Calculated properties

[PET-OMat-S (machine-learned potential)] tetragonal Nb2VCN2 [I4/mmm]: lowest q = 0 optical phonon frequency ν_opt (minus sign if imaginary) = 59.77 cm^-1
[GGA-PBEsol] WAlN2 [P3m1]: lowest q = 0 optical phonon frequency ν_opt (minus sign if imaginary) = 171.9 cm^-1